With BEEF-vdW, we obtain for Pt2NiAgCo8 in P2/m (+2% uniaxial strain along [010], other dimensions held) a calculated band gap of 0.00 eV.
With DD-PBE0, we obtain for C28H30O2S2 in P-1 a calculated band gap of 2.48 eV.